DFT results

PtS in P42/mmc, +1.5% biaxial strain in the (001) plane; r2SCAN; lowest zone-centre optic mode frequency (negative when imaginary): 107.8 cm-1
Bi in P4/nmm, at 3 GPa; PET-OMat-S (machine-learned potential); lowest zone-centre optic mode frequency (negative when imaginary): 57.84 cm-1
MoTe2, sheet; r²SCAN+rVV10+SOC; lowest zone-centre optic mode frequency (negative when imaginary): 118.5 cm-1
In3GaN3As in P3m1, trigonal, +2% (11-20) biaxial strain; GFN1-xTB (tight binding); lowest zone-centre optic mode frequency (negative when imaginary): 26.81 cm-1
La2PbSnO6 in R-3, rhombohedral; r²SCAN+rVV10; lowest zone-centre optic mode frequency (negative when imaginary): 82.85 cm-1
CsCu3O2 in P-3m1, trigonal; SevenNet-l3i5 (machine-learned potential); lowest zone-centre optic mode frequency (negative when imaginary): 34.26 cm-1
Pt3Cd3Zn2 in Pmm2, orthorhombic; PET-OMAD-S (machine-learned potential); lowest zone-centre optic mode frequency (negative when imaginary): 58.19 cm-1
2H-SiC in P63mc, +1.2% biaxial strain in the (10-10) plane; MEAM (force field); lowest zone-centre optic mode frequency (negative when imaginary): 267.5 cm-1
YMnAl in P4/nmm, tetragonal, cell parameters taken from YMnSi; PET-OMat-S (machine-learned potential); lowest zone-centre optic mode frequency (negative when imaginary): 105.1 cm-1
3R-MoSe2; PBE+D3(BJ); lowest zone-centre optic mode frequency (negative when imaginary): 168.4 cm-1; mean clamped-ion dielectric constant: 14.67; n_∞ (orientational average): 3.830; vs experiment: MoSe2 (2H, P63/mmc): electronic permittivity 17.1 (in the basal plane, infrared reflectivity), refractive index 4.83 (at 750 nm, Kramers-Kronig reflectivity)
Bi3SbSe6 in R-3m; MACE-MPA-0+D3(BJ) (machine-learned potential); lowest zone-centre optic mode frequency (negative when imaginary): 43.92 cm-1
Cu5AuSn2 in Amm2, orthorhombic; PET-OMAD-S (machine-learned potential); lowest zone-centre optic mode frequency (negative when imaginary): 61.19 cm-1
AlAsO4 in P3221; SevenNet-l3i5 (machine-learned potential); lowest zone-centre optic mode frequency (negative when imaginary): 44.84 cm-1
cubic perovskite PbTiO3, at a pressure of 5 GPa; PBE; lowest zone-centre optic mode frequency (negative when imaginary): -146.1 cm-1
HfNb2TaSi4 in Pmm2, orthorhombic; PET-MAD-S 1.6 (machine-learned potential); lowest zone-centre optic mode frequency (negative when imaginary): -59.13 cm-1
chalcopyrite MgSnP2; PBEsol; lowest zone-centre optic mode frequency (negative when imaginary): 80.41 cm-1
Pb2YNbO6 in Fm-3m, cubic, cell parameters taken from Ba2YNbO6; LDA; lowest zone-centre optic mode frequency (negative when imaginary): -194.8 cm-1
Zn4S3Se in P3m1, trigonal, at a pressure of 1.5 GPa; CHGNet 0.3.0 (machine-learned potential); lowest zone-centre optic mode frequency (negative when imaginary): 40.09 cm-1
GeS, sheet, +1% biaxial strain in its plane; PBE; lowest zone-centre optic mode frequency (negative when imaginary): 88.12 cm-1
InGaAl2P4 in P3m1, trigonal; PBEsol; lowest zone-centre optic mode frequency (negative when imaginary): 52.16 cm-1
Hf2SSe3, sheet, +3% biaxial strain in its plane; PBE; lowest zone-centre optic mode frequency (negative when imaginary): 31.58 cm-1
Sn2SSe in R-3m, rhombohedral, cell parameters taken from Pb2SSe; PBE; lowest zone-centre optic mode frequency (negative when imaginary): -84.56 cm-1
PAsO4 in Cmcm; PBE; lowest zone-centre optic mode frequency (negative when imaginary): -230.5 cm-1
La2O2Te in I4/mmm, tetragonal, cell parameters taken from Gd2O2Te; PBEsol; lowest zone-centre optic mode frequency (negative when imaginary): 115.6 cm-1